Simulation summary

With rev-vdW-DF2, we obtain for Al(N(CH3)2)2(Me-amd)/NiAl(110) (Al/Ni-terminated) (Me-amd: N,N'-dimethylacetamidinate) a shortest adsorbate-to-substrate Al–Ni bond distance of 2.34 Å, a nearest-neighbour distance from adsorbate Al to surface Al of 2.76 Å, a shortest adsorbate-to-substrate N–Al bond distance of 2.03 Å, a longest intra-adsorbate Al-N bond length of 1.97 Å, a longest intra-adsorbate C-N bond length of 1.48 Å and a d(C–C) in the adsorbate of 1.51 Å.